[r2SCAN ΔSCF on r2SCAN+rVV10 geometries] bare RuAl(110), surface Ru atom (bonded to H, 6 Al and 4 Ru; level with the adsorbate-free surface's top heavy atom; one of 2 alike) beside reacted Pt(MeCp)Me3 (split into C8H12Pt (on Al and Ru), CH3 (on Al and Ru) and H (on Ru)), coverage 1.00 per nm² (remark: its lab check passed, but had no case like this; other products may be lower): Ru 3d5/2 binding energy shift relative to the substrate peak = -0.11 eV, initial-state component of the Ru 3d5/2 binding energy shift with respect to the substrate line = -0.08 eV, core-hole screening contribution to the Ru 3d5/2 BE shift relative to the substrate signal = -0.03 eV